DFT results

transition-state theory on optB88-vdW//r2SCAN+rVV10 gives the reaction O-H* + Hf(NEtMe)4 → O-Hf(NEtMe)3* + HNEtMe (Hf(NEtMe)4 = tetrakis(ethylmethylamido)hafnium) on Cu native-oxide surrogate, Cu2O(100) with 5.6 bridging OH per square nanometer (at a gas pressure of 10 Pa, in a 1.43 nm² simulation cell) (remark: r2SCAN+rVV10 missed its lab check on sticking probabilities; an upper limit; no saddle was found) a log10 of the reaction probability per surface collision at 250 °C of 0.0.
r2SCAN-D4/SMD//B3LYP-D4 predicts that the reaction of the F⁻ anion with SiH2(OH)–Ge(GeH3)3 (model compound for SiGe) that cleaves the Si–Ge linkage in water (1 M etchant, 3 more waters treated explicitly, associative channel) (remark: this method missed its lab check; the change with temperature is unreliable; ωB97M-V's barriers for Ge and SiGe are far above those from measured etch rates) has a log10(k_Eyring/s⁻¹) per bond at 80 °C with 1 mol/L etchant of 4.6.
ωB97M-V/C-PCM//B3LYP-D4 predicts that the aqueous cleavage of the Y-O bond of Y(OH)2(H2O)-OY(OH)2(H2O) (a cluster model of Y2O3) by acid hydrolysis with H3O⁺ (3 further explicit waters, etchant at 1 mol/L, hydrolysis) (remark: this method missed its lab check; the change with temperature is unreliable; the metal has fewer neighbors than in many solids, so may react far more easily than its film; the metal may hold too few waters; ωB97M-V's barriers on metals are below measured ones; forms with a further bridge, which can be much lower, were left out) has a log10(k_Eyring/s⁻¹) per bond at 80 °C with 1 mol/L etchant of -1.0 and a log10(k_Eyring/s⁻¹) per bond at 160 °C with 1 mol/L etchant of 1.2.
scalar-relativistic r2SCAN gives a free pair of neutral rubidium and technetium atoms (most stable electronic state found within the spin-unrestricted approach) a 2M_S at R = 0.4 Å of 2, a 2M_S at R = 0.45 Å of 0.00, a 2M_S at R = 0.5 Å of 0.00, a 2M_S at R = 0.6 Å of 0.00, a 2M_S at R = 0.7 Å of 0.00 and a 2M_S at R = 0.8 Å of 0.00.
RPBE//rev-vdW-DF2 gives H loss from cyclo[CH(CH2CH3)CH2CH2CH2CH2]* to the surface, giving cyclo[C(CH2CH3)CH2CH2CH2CH2]* + H*, on Ni(111) (remark: the reactant is unbound in this method, so this means little) an E_a from the adsorbed reactant of 1.42 eV.
r2SCAN+rVV10 gives an antiparallel bilayer of SnS2 on GaS with its upper layer shifted 5/12 of the cell's long diagonal from AbbA AcB stacking (sites lettered from the bottom, anions in capitals, strained to a common lattice, AbbA BaC is at 1/3) (remark: not checked against measurements) an energy difference from the AbbA BaC stacking order of 8.13 meV per unit cell, a van der Waals gap (distance between facing atomic planes) of 3.208 Å and a potential step ΔV (upper minus lower vacuum) of -24.5 mV.
DFT (r2SCAN) predicts that the F_O defect in amorphous InGaZnO4 (+1 charge state, F as fluoride coordinated to three In atoms at 2.10, 2.20 and 2.33 Å) (remark: a learned potential made the glass) has a highest harmonic wavenumber of the defect with the host atoms frozen of 460 cm⁻¹ and a q_Bader of that F of -0.80 e.
r2SCAN+rVV10 gives a freestanding (001)-oriented ZrO2 thin film 6 cation layers thick, cut from the ferroelectric orthorhombic Pca2_1 phase (polar axis ∥ c, biaxial strain ε = +3%, 1 × (OH⁻ on the +P face, H⁺ on the −P face) added per 28 Å² surface cell) (remark: not checked against measurements) an out-of-plane distance between metal-ion layers 1 and 2, numbered from the positively poled face of 2.361 Å, an out-of-plane distance between metal-ion layers 2 and 3, numbered from the positively poled face of 2.462 Å, an out-of-plane distance between metal-ion layers 3 and 4, numbered from the positively poled face of 2.467 Å, an out-of-plane distance between metal-ion layers 4 and 5, numbered from the positively poled face of 2.536 Å and an out-of-plane distance between metal-ion layers 5 and 6, numbered from the positively poled face of 2.439 Å.
DFT (r2SCAN) gives Ta (Im-3m, #229) ([-1-11] shear on (112) at fixed hydrostatic p = 4 GPa, other σ_ij relaxed, σ and ε taken with respect to the unsheared state at p) (remark: past the first instability in r2SCAN) a true shear stress τ at γ = 17.5% of 6.58 GPa, a true shear stress τ at γ = 19.3% of 6.62 GPa, a true shear stress τ at γ = 21% of 6.59 GPa, a true shear stress τ at γ = 22.8% of 6.41 GPa and a true shear stress τ at γ = 24.5% of 5.93 GPa.
PBEsol on rescaled r2SCAN geometries (VASP) predicts that Sb_Si at the ESF on the (111) plane in Si (Fd-3m, #227) (charge state +1, relative to its bulk site) (remark: not checked against measurements) has a site energy at 1.2 Å from the fault center (cubic stacking) of 0.001 eV and a site energy ΔE in a hexagonal (ABA) stacking environment, 2.0 Å from the central plane of the planar defect of -0.048 eV.
PBEsol (partly with r2SCAN force constants) + T-matrix and Boltzmann transport predicts that Al in an interstitial position (Al_i) in zinc-blende GaAs (F-43m, #216) (charge state +1, free-carrier scattering neglected) (remark: the same calculation in r2SCAN missed its lab check on dopants that give free carriers; the defect's scattering is probably a little low) has a phonon thermal conductivity at 300 K and a defect density of 1 × 10¹⁷ cm⁻³ of 35.9 W/(m K), a lattice component of the thermal conductivity at 300 K with 1 × 10¹⁸ defects per cm³ of 35.5 W/(m K), a k_L (300 K, defect conc. 1e19 cm⁻³) of 32.1 W/(m K), a κ_ph (T = 300 K, N_def = 1 × 10²⁰ cm⁻³) of 21.0 W/(m K) and a 300 K lattice thermal conductivity at a defect density of 1E21 cm-3 of 9.52 W/(m K).
optB88-vdW//r2SCAN+rVV10 gives ethanol adsorbed on bare Ru(0001) surface (in-plane cell area 1.01 nm²) (remark: not checked against measurements) a non-dissociative adsorption energy (negative if bound) of -0.85 eV.